First-principles data

1. nitrogen dangling bond with two Ga and one Al back-bond neighbors near the interface between Al2O3 and Al0.25Ga0.75N(0001), 1.1 Å into the Al0.25Ga0.75N from interface 2, the N face, (000-1), of Al0.25Ga0.75N against Al2O3, total charge 0, reaction: N• + H2 → N-H + H: LC-ωPBE (remark: one path at one site in one model; a doubtful saddle; no saddle lies above both ends; not checked against measurements) reverse reaction barrier 0.66 eV
2. amorphous indium gallium zinc oxide with an atomic ratio of In:Ga:Zn = 4:1:1, O atom (bonded to 1 In and 2 Ga; 3.80 Å from the defect) at an O vacancy holding one H (charge +1; as H on metal; the missing O was bonded to 3 In and 1 Ga; nearest metals In at 2.1 Å, Ga at 2.2 Å, In at 2.3 Å, In at 2.7 Å and Zn at 3.0 Å): LAK on r2SCAN geometries (remark: such values missed their lab check; a learned potential made the glass) ¹⁷O QCC (C_Q) 4.01 MHz
3. Rh3Si4 (Pnma): rev-vdW-DF2 (remark: not checked against measurements) formation free energy at 200 °C including harmonic vibrational contributions -0.673 eV/atom, formation free energy at 300 °C including harmonic vibrational contributions -0.673 eV/atom, formation free energy at 400 °C including harmonic vibrational contributions -0.673 eV/atom
4. bare Co(0001) vs. a-SiO2 (4.1 OH/nm²), initial uptake of MoCl5 after the inhibitor bis(dimethylamino)dimethylsilane (100 Pa; a layer with a one-molecule gap in each cell wherever it stays), precursor at 10 Pa: transition-state theory on optB88-vdW//r2SCAN+rVV10 (no better than guessing on published processes) (remark: r2SCAN+rVV10 missed its lab check on sticking probabilities; first steps on ideal surfaces, not a film's selectivity; one patch of a glass that a learned potential made; the slab has a lower form; this approach missed its lab check on selectivity) log10(R_Co(0001)/R_SiO2) for uptake at 250 °C 4.1
5. m-ZrO2 (010) slab in vacuum (P21/c, 6 cation layers), with 4 H2O taken up on each face per 27 Å² cell: HSE06 on r2SCAN+rVV10 geometries (remark: not checked against measurements; some molecules are loosely bound and turn easily; sensitive to the arrangement of H; the k-mesh can miss a band edge) VBM depth below the mean vacuum level of the two faces 7.71 eV, EA (average of both surfaces) 2.33 eV, theoretical Eg (counting any surface states) 5.37 eV
6. Si, Hf_i center, charge 0, spin 1, about C3v symmetry, nucleus: Hf with 10 Si at 2.47 to 2.82 Å, part of the defect and with the most spin: DD-PBE0 on HSE06 geometries (remark: the ground state is unsure; sensitive to the k-mesh) Voronoi atomic spin population ρ 0.423 electrons
7. RuSi (Pm-3m), Cl_Si center: r²SCAN defect relaxation volume (216-site supercell) 5.0 Å3, separation between the defect atom and its nearest Ru neighbour 2.64 Å, Bader charge of the Cl defect atom -0.58 e
8. polar Pca2₁ HfO2 containing Ba on 3.12% of cation sites together with compensating O-site vacancies on 1.56% of O sites, (111) film at +3% biaxial strain, one quasi-random Hf31BaO63 cell: r2SCAN+rVV10 Q_Bader(Ba), mean 1.54 e, Q_Bader(Hf), mean 2.73 e, Q_Bader(O), mean -1.37 e
9. diffusion of B toward the bulk at the Al/Ni-terminated NiAl(110) surface, 1.4 B atoms/nm², from its most stable site up to 2.15 Å deep to that 2.15 to 4.3 Å deep: RPBE + harmonic transition-state theory on rescaled rev-vdW-DF2 geometries and vibrations (remark: not checked against measurements) base-10 logarithm of the rate constant in s⁻¹ at 200 °C 3.1, base-10 logarithm of the rate constant in s⁻¹ at 300 °C 4.9, base-10 logarithm of the rate constant in s⁻¹ at 400 °C 6.1
10. Pt2Ga3 (P-3m1), r2SCAN structure: HSE06 + Boltzmann transport with a constant mean free path (remark: the same calculation in r2SCAN missed its lab check) 295 K ordinary Hall coeff. (low field, B along a, − for electrons, + for holes) 3.56 ×10⁻¹⁰ m³/C, 295 K low-field ordinary Hall coefficient (B along c, electrons negative, holes positive) 4.16 ×10⁻¹⁰ m³/C, orientationally averaged weak-field ordinary Hall coefficient at 295 K 3.76 ×10⁻¹⁰ m³/C
11. bare (101) surface of anatase TiO2, ordered monolayer of the alcohol C8H18O (R-OH → RO* + H*, R = octyl, H* on a surface anion), 5.17 molecules per nm², 2 per cell: rev-vdW-DF2 (remark: protons moved, so the layer isn't quite the equation's product) number of gauche defects in the chains 0 per cell, average number of molecule–surface bonds 1 per molecule, average length of the bonds between the molecule's oxygen and surface titanium 2.07 Å
12. reaction RuO(cymene)* → Ru(cymene)* + O* on Ru(10-15), cymene: p-cymene: harmonic transition-state theory on r2SCAN+rVV10//rev-vdW-DF2 (remark: the same calculation in rev-vdW-DF2 missed its lab check on barriers; a bond is so stretched that an adsorbate may be little more than its pieces; the barrier may be far too high, as the path may not begin at the reactant's lowest pose) base-10 logarithm of the forward reaction rate constant in s⁻¹ at 200 °C 7.0, base-10 logarithm of the forward reaction rate constant in s⁻¹ at 300 °C 8.1, base-10 logarithm of the forward reaction rate constant in s⁻¹ at 400 °C 8.9
13. a-InGaZnO4 obtained at a quenching rate of 3 K ps⁻¹, In atom (neighbours O at 2.07, 2.10, 2.18, 2.20 and 2.21 Å; nearest metal Zn at 2.98 Å; 4.49 Å from the defect) at an O vacancy (charge +1; the missing O was bonded to 1 In, 1 Ga and 2 Zn; nearest metals Ga at 1.8 Å, Zn at 1.9 Å, In at 2.5 Å, Zn at 2.8 Å and Ga at 3.6 Å): LAK on r2SCAN geometries (remark: not checked against measurements; a learned potential made the glass; it may ionize in a larger cell; the isotropic part lacks core polarization; this form is never the stable one in HSE06) A_iso(¹¹⁵In) 137 MHz, ¹¹⁵In hyperfine interaction along the principal axis of weakest coupling 134 MHz, A_mid(¹¹⁵In) (hyperfine principal value of intermediate magnitude) 134 MHz, ¹¹⁵In hyperfine interaction along the principal axis of strongest coupling 143 MHz
14. diamond-structure Si (Fd-3m) in which In replaces 1.56% of the atoms (N_In = 7.7×10²⁰ cm⁻³), periodic array of neutral dopants, at the undoped r2SCAN lattice: r²SCAN (remark: not checked against measurements) change in the hole Fermi energy due to spin-orbit coupling (measured down from the valence band edge, rigid-band undoped host, same hole count) 0.015 eV
15. gas-phase electron-impact dissociative ionization e + RhCl(NH2) → Rh(NH2)⁺ + Cl + 2e: PBE0-D3(BJ)//ωB97X-D3(BJ) (remark: not checked against measurements; a ground state's spin is unsure) thermochemical onset at 0 K 10.85 eV
16. gaseous MoCl2(PMe3)2, name: dichlorobis(trimethylphosphine)molybdenum: ωB97X-D3(BJ) (remark: a ground state's spin is unsure) Hirshfeld partial charge on molybdenum 0.23 e, net charge on each Cl atom from Hirshfeld population analysis -0.37 e, Hirshfeld charge on each trimethylphosphine ligand 0.25 e, Hirshfeld spin density on Mo 3.44, Hirshfeld ρs per Cl atom 0.15, Hirshfeld spin population on each trimethylphosphine ligand 0.13
17. O interstitial at the (2 -3 5)/(-1 0 -1) asymmetric GB (104°) of NiSi (MnP structure), site ranked 2 of 156 from the most stable by a learned potential, 0.79 solute atoms per nm²: LAK + Landauer transport (remark: the same calculation in r2SCAN missed its lab check on pure metals' clean boundaries; may depend on the cell's size; may not be converged) solute contribution to the specific grain boundary resistance 0.21 fΩ m², RA product 2.22 fΩ m², electron reflection coefficient R (mean), (2 -3 5) side incidence 55.4 %, electron reflection coefficient R (mean), (-1 0 -1) side incidence 58.5 %, G/A (Landauer) 0.2562 ×10¹⁵ S/m²
18. Al replacing Co at the coincidence heterointerface of CoAl(110) and the Si-terminated (111) face of 3C-SiC, substituting on the most open Co site, one antisite atom per 0.90 nm², matched at 8:11 surface cells, rotated by 12.4°, SiC strained by 3.1% and -3.3%: r²SCAN (remark: not checked against measurements; an idealized interface, with no sites tried inside the SiC; the host has moments that may be an artifact; may not be fully relaxed; the interface was relaxed in a higher electronic state) segregation energy E_seg (zero: solute substituting in bulk CoAl, negative: bound) -1.11 eV
19. Si(001)-(2×1) with all other surface sites capped by H, reaction GeCl4(g) → GeCl3* + Cl* (dissociative adsorption; GeCl3 goes to the Ge atom and Cl to the Si atom) at the two atoms of one dimer (bare Si and bare Ge), 2.36 nm² cell: transition-state theory on HSE06-D3(BJ)//r2SCAN+rVV10 (remark: r2SCAN+rVV10 missed its lab check on barriers) lg(r/s⁻¹) per free surface site, gas → TS, 1 Torr, 400 °C 4.5, lg(r/s⁻¹) per free surface site, gas → TS, 1 Torr, 600 °C 3.9, lg(r/s⁻¹) per free surface site, gas → TS, 1 Torr, 800 °C 3.6, lg(r/s⁻¹) per free surface site, gas → TS, 1 Torr, 1000 °C 3.4, log10(k/s⁻¹) from the adsorbed state at 400 °C 11.4, log10(k/s⁻¹) from the adsorbed state at 600 °C 11.6
20. antipolar orthorhombic HfO2 (space group Pbca) with substitutional scandium at 6.25% of cation sites, charge-compensating vacancies at 1.56% of O sites and uncompensated vacancies at another 3.12% of O sites, stress-free, one quasi-random Hf30Sc2O61 cell: r2SCAN+rVV10 cell volume normalized per cation site 32.73 Å3
21. amorphous SiO2 with 4.1 OH per nm², reaction O-H* + Zr(NMe2)4 → O-Zr(NMe2)3* + HNMe2 (with further changes of bonds; Zr(NMe2)4 = tetrakis(dimethylamido)zirconium), 1.45 nm² cell, gas at 10 Pa: transition-state theory on ωB97M-V//r2SCAN+rVV10 (remark: r2SCAN+rVV10 missed its lab check on sticking probabilities; an upper limit; no saddle was found; one patch of a glass that a learned potential made; the slab has a lower form) log10 of the reaction probability per impingement at T = 250 °C 0.0
22. formation of [Si(C2H4NO2)2(OH)3]⁻ from [Si(C2H4NO2)2(OH)2] and H2O in aqueous solution with release of H⁺, ligand, in any protonation state: glycinate: ωB97M-V/C-PCM//B3LYP-D4 with no outer waters and a literature proton hydration energy (remark: the same calculation in ωB97M-V/SMD missed its lab check) dissociation constant (pKa, 25 °C) 15.5
23. amorphous In-Ga-Zn oxide (In:Ga:Zn = 3:1:2), O atom (bonded to 4 Zn; 2.66 Å from the defect) at interstitial H (charge -1; as H on metal; nearest metals Ga at 1.6 Å, Zn at 2.1 Å, In at 3.1 Å, Zn at 3.2 Å and In at 3.3 Å): LAK on r2SCAN geometries (remark: such values missed their lab check; a learned potential made the glass; usually not the lowest form at this charge; includes a lasting rearrangement of the glass) ¹⁷O QCC (C_Q) -0.91 MHz
24. CH2CNH(ads) on Rh(111): rev-vdW-DF2 (remark: this method missed its lab check) energy of adsorption (negative = exothermic) -2.39 eV, formation energy taking CH4(g), NH3(g) and H2(g) as reference states 1.92 eV
25. the aqueous cleavage of the Si-Si bond of SiH2(OH)-SiH3 (a cluster model of silicon) by F⁻, 3 further explicit waters, etchant at 1 mol/L, associative path: B3LYP-D4/C-PCM (remark: this method missed its lab check) Gibbs free energy increase at 25 °C between the two points that define the ωB97M-V barrier 74.5 kJ mol⁻¹
26. gaseous Co(acac)2⁺, quintet, cation of: bis(acetylacetonato)cobalt: B2GP-PLYP-D3(BJ)//ωB97X-D3(BJ) (remark: the triplet is spin-contaminated, so the true gap may differ much) electronic energy of the S = 1 state relative to the S = 2 state 0.21 eV
27. Ti_Mo–H_ad complex in free-standing monolayer 2H-MoS2: HSE06 (remark: the same atoms are lower as another defect; a charge is only barely stable; such values missed their lab check) (0/+) level relative to the valence band maximum 0.00 eV, (0/+) level's depth below the conduction band minimum 2.22 eV, defect level ε(+1/0) with respect to the vacuum level -6.38 eV
28. the gas-phase reaction RhCp(cod) + H2 → RhH(cod) + CpH, cod: 1,5-cyclooctadiene: CCSD(T)//PBE0-D3(BJ) (remark: not checked against measurements) enthalpy change of the reaction at 298 K 223.6 kJ mol⁻¹
29. ScF3(100) at its fivefold site, ligand transfer F* + Hacac → acac* + HF, which hands acac to a top Sc atom (originally bonded to 5 F), 1.62 nm² cell: transition-state theory on HSE06-D3(BJ)//r2SCAN+rVV10 (remark: r2SCAN+rVV10 missed its lab check on barriers; a higher saddle may lie on the way; a lower path may exist; the products lie above the transition state) log10(k/s⁻¹) from the adsorbed state at 150 °C 0.6, log10(k/s⁻¹) from the adsorbed state at 250 °C 2.8, log10(k/s⁻¹) from the adsorbed state at 350 °C 4.3
30. Be + Cr system (two neutral atoms in free space), lowest electronic state found: scalar-relativistic r2SCAN E_HOMO at R = 2.2 Å -4.25 eV
31. HfO2/SiO2 bilayer on (001) silicon, Si atom (bonded to 3 O at 1.63 to 1.65 Å and 1 Si at 2.47 Å; 1.4 Å from the defect's centre; 2.2 Å into the amorphous SiO2 from the Si/SiO2 interface at the channel's lower face) at an O vacancy (charge 0; 0.9 Å into the amorphous SiO2 from the Si/SiO2 interface at the channel's lower face) in a stack: HSE06 (remark: one small model of the interface) IAO atomic charge of silicon in the electronic ground state 1.46 e
32. Mg_Rh substitutional defect 3.3 Å beneath the Si-terminated MnP-type RhSi(011) surface, axes b < a < c: rev-vdW-DF2 (remark: this method missed its lab check on pure metals) E_f(Mg_Rh) with respect to solid Mg and Rh 1.65 eV